Pd2Sn [Pnma]
functional: r2SCAN, from the optical spectrum
plasma energy of the free electrons: 4.97 eV

Hg2AuNbF6 [P312, #149]
functional: r2SCAN, from the optical spectrum
plasma energy of the free electrons: 5.25 eV

CaYAl4 [F-43m, #216]
functional: r2SCAN, from the optical spectrum
plasma energy of the free electrons: 4.38 eV

AcAl2Si2 [I4/mmm, #139], wavelength: 555, thickness: 10
functional: PBEsol, from the optical spectrum
plasma energy of the free electrons: 5.80 eV

Nb2N3 [P-4m2, #115]
functional: r2SCAN, from the optical spectrum
plasma energy of the free electrons: 3.71 eV

NaMo2O6 [Fm-3m, #225]
functional: r2SCAN, from the optical spectrum
plasma energy of the free electrons: 4.50 eV

AgSnSb3Te3 [R3m], wavelength: 633, thickness: 10
functional: r2SCAN, from the optical spectrum
plasma energy of the free electrons: 2.39 eV

CdI3 [Pmmn, #59]
functional: r2SCAN+D4, from the optical spectrum
plasma energy of the free electrons: 3.60 eV